Simulation summary

At the r²SCAN+U level, Co2VO7P (Cm) shows an electron mass (along b) of 5.3 m_e, an electron mass (at 3° from a) of 8.2 m_e and an electron mass (at 3° from the normal to the ab plane) of 39 m_e. At the DFT-r2SCAN level, Rh2Pd2Pt3 (C2/m) shows a bulk modulus of 223 GPa. According to r²SCAN+U, VMgP4O12 (C2/c) has a magnetisation of 0.16 T. At the DFT-r2SCAN level, Pt2DyGe2 (I4/mmm) shows an energy of formation of -0.86 eV/atom. At the DFT-r2SCAN level, V7Au (Pm-3) shows a unscreened plasma energy of free electrons of 3.95 eV, a lowest plasmon of 11.64 eV, a plasmonic quality −ε1/ε2 at 633 nm of 0.36, a sunlight absorbed by an opaque piece of 34 %, a daylight through a 10 nm film of 17 % and a mean interband ε2 from 800 to 2500 nm of 59. According to DFT-r2SCAN, Al6AgPdBa2 (R-3m) has an absorption of a small sphere in water (400 to 700 nm) of 14 μm²/μm³ and an absorption of a small sphere in water (700 to 1350 nm) of 4.6 μm²/μm³. According to DFT-r2SCAN, RhMg (C2/m) has a colour CIELAB (L*) of 84, a colour CIELAB (a*) of -3, a colour CIELAB (b*) of 3 and a colour CIELAB (C*) of 4. At the DFT-r2SCAN level, Ca2La3Sn3 (P63/mcm) shows a calculated band gap of 0.00 eV. At the r²SCAN+rVV10 level, CuFr2AsBr6 (Fm-3m) shows a volume of 30.4 Å³/atom. According to DFT-r2SCAN, Rh2ZnGa (Fm-3m) has an absorption of a small sphere in water (400 to 700 nm) of 17 μm²/μm³ and an absorption of a small sphere in water (700 to 1350 nm) of 7.9 μm²/μm³. At the r²SCAN+rVV10 level, RbLi3Np2S6 (C2/m) shows a nearest neighbours (Li–S) of 2.40 Å, a nearest neighbours (Np–S) of 2.55 Å and a nearest neighbours (Rb–S) of 3.33 Å. At the r²SCAN+rVV10 level, C12H8N4O14Pr2 (C2/c) shows an electron mass (at 6° from c) of 7.2 m_e, an electron mass (along b) of 12 m_e and an electron mass (at 6° from the normal to the bc plane) of 22 m_e. At the DFT-r2SCAN level, AuCuSc2C (P4/mmm) shows a plasma frequency of 5.04 eV, a rms Fermi velocity of 5.45 ×10⁵ m/s, a resistivity times mean free path of 11.0 ×10⁻¹⁶ Ω m², a lowest plasma frequency of 4.85 eV, a highest plasma frequency of 5.40 eV and a resistivity times mean free path along best axis of 9.88 ×10⁻¹⁶ Ω m². At the r²SCAN+U shifted to the HSE06 gap level, TaMnSrO5 (C2/c) shows a refractive index at long wavelengths of 2.07, an electronic permittivity of 4.27, a refractive index at 589 nm of 2.15, a birefringence at long wavelengths of 0.117, a birefringence at 589 nm of 0.148 and a Abbe number of 14. At the r²SCAN+rVV10 level, SnAc2Br8 (C2/m) shows a hole density of states mass of 11 m_e, an effective density of valence states at 300 K of 8.5e+20 per cm³ and a distance to the next valence band of 0.84 eV. According to DFT-r2SCAN, In4PdMg (Cmcm) has an interband ε2 (3 eV) of 8.4 and an interband ε2 (5 eV) of 3.8. At the DFT-r2SCAN level, La2IrPd3As4 (P-4m2) shows a calculated band gap of 0.00 eV. According to r²SCAN+rVV10, the 193Ir Mössbauer parameters of Ir3PdSe8 (C2/m) has a mean isomer shift against Ir metal of -0.35 mm/s. At the DFT-r2SCAN level, Cu2La2GeSi (P-6m2) shows an electrons per atom (filled shells, Ge 4s) of 1.4, a band centre from the Fermi level (filled shells, Ge 4s) of -8.51 eV, an electrons per atom (filled shells, Ge 4p) of 3.3, a band centre from the Fermi level (filled shells, Ge 4p) of -2.15 eV, an electrons per atom (filled shells, Si 3p) of 3.3 and a band centre from the Fermi level (filled shells, Si 3p) of -2.15 eV. At the r²SCAN+U+rVV10 level, Cs2TlCuBr5 (Cmc21) shows a band centre from the valence band top (filled shells, Cu 3d) of -1.54 eV, an electrons per atom (filled shells, Br 4p) of 5.5 and a band centre from the valence band top (filled shells, Br 4p) of -2.06 eV. According to DFT-HSE06, KC2N2I (C2/m) has a calculated least direct gap of 5.80 eV, a calculated band gap with spin-orbit coupling of 5.20 eV and a calculated least direct gap with spin-orbit coupling of 5.52 eV. According to DFT-HSE06, RhF3 (Fd-3m) has a calculated least direct gap of 3.18 eV, a calculated band gap with spin-orbit coupling of 3.06 eV and a calculated least direct gap with spin-orbit coupling of 3.06 eV. At the DFT-r2SCAN level, BiZn2Zr5 (I4/mcm) shows an energy of formation of -0.30 eV/atom. At the r²SCAN+U level, Mo2LaO6 (P2_1) shows a mean Bader basin volume (La) of 19.4 Å³, a mean Bader basin volume (Mo) of 10.2 Å³ and a mean Bader basin volume (O) of 14.3 Å³. At the DFT-r2SCAN level, BiRh2Hf2As (Pm) shows an energy above hull of 32 meV/atom, a cohesive energy of 5.67 eV/atom, a density of 11.69 g/cm³ and a formation energy with spin-orbit coupling of -0.850 eV/atom. According to DFT-r2SCAN, CuAgLa2O2Se2 (P-4m2) has a volume of 19.2 Å³/atom. According to DFT-r2SCAN, Ce2Ir3Si5 (Ibam) has a states at the Fermi level per eV per atom of its element (Ce 5d) of 0.29, a states at the Fermi level per eV per atom of its element (Ce 4f) of 1.72, a states at the Fermi level per eV per atom of its element (Ir 5d) of 0.21 and a states at the Fermi level per eV per atom of its element (Si 3p) of 0.15. At the r²SCAN+U+rVV10 level, TiGeO3 (R-3) shows a quadrupole coupling size (Ge) of 65.1 MHz, a highest NQR line (Ge) of 10.8 MHz, a field gradient Vzz (O) of 6.38 ×10²¹ V/m², a field gradient's asymmetry (O) of 0.47, a quadrupole coupling size (O) of 3.95 MHz and a highest NQR line (O) of 1.14 MHz. At the DFT-r2SCAN level, ZnRh4Ti5 (P4/mmm) shows a reflectance (450 nm) of 44 %, a reflectance (550 nm) of 41 %, a reflectance (633 nm) of 48 % and a reflectance (650 nm) of 50 %. According to DFT-r2SCAN, PtRh2La6N (R3) has an interband ε2 (3 eV) of 12 and an interband ε2 (5 eV) of 7.4. At the DFT-r2SCAN level, Al6CrLi (P4/mmm) shows a mean Bader basin volume (Li) of 3.2 Å³, a mean Bader basin volume (Cr) of 15.2 Å³ and a mean Bader basin volume (Al) of 17.2 Å³. According to DFT-r2SCAN, CaYZn2Al2 (P-3m1) has a volume of 21.5 Å³/atom.